Simulation summary

HSE06 hybrid DFT run on O on As's site near the interface of Al2O3 on As-terminated In0.5Ga0.5As(001), 4.4 Å into the In0.5Ga0.5As from interface 1, the upper As-terminated (001) face of In0.5Ga0.5As against Al2O3 (remark: one site in one model; shallow levels aren't counted; includes a wider rearrangement of the stack) finished: energetically favoured charge state with E_F at the top of the In₀.₅Ga₀.₅As valence band = 1 e, stable charge state for the Fermi level at the In₀.₅Ga₀.₅As conduction band minimum = -1 e